Hf2PdGe2 (space group P4/mbm), (100) facet, t_film = 9.8 Å | r²SCAN | DOS within ~0.2 eV of EF 0.554 states/eV per atom
RuPt3 (space group P4/mmm) | LDA | calculated energy band gap 0.00 eV